Calculated properties

a-InGaZnO₄ functionalized with OH at 6.9 groups/nm² / r2SCAN on r2SCAN+rVV10 geometries (remark: one small patch, and a learned potential made the glass; the surface is metastable, as it has a lower form) / optical dielectric constant ε∞ at the center of a thin slab, perpendicular to the surface: 4.0